First-principles data

compound & space group & system & theory & remark & result \\
\hline
CuGe$_{2}$O$_{5}$ & Pmma, orthorhombic & - & r²SCAN & - & bulk modulus K 48 GPa \\
LaHoTi2O5S2 & I4mm & - & r2SCANh & 4f moments left out & net spin moment 0.00 Bohr magnetons per atom \\
Ag$_{2}$GeO$_{3}$ (silver metagermanate) & P2$_{1}$2$_{1}$2$_{1}$, orthorhombic & - & r²SCAN & - & bulk modulus K 89 GPa \\
BaPbSn$_{2}$O$_{6}$ & R3, rhombohedral & bands: hse06, direction: fastest, kelvin: 300, field: 100, length: 50 & ensemble Monte Carlo (on r2SCAN's valleys corrected by HSE06) & - & electron v$_{d}$,max 1.92 10⁷ cm/s; field strength at which the electron drift velocity rises to 90% of its maximum 290 kV/cm; threshold field E$_{th}$ for peak electron velocity 380 kV/cm; drop in electron drift velocity from its peak to its value at twice the peak field 37 %; v$_{drift}$ (electrons, F = 100 kV/cm) 0.80 10⁷ cm/s; electron ⟨E⟩ at 100 kV/cm 0.050 eV \\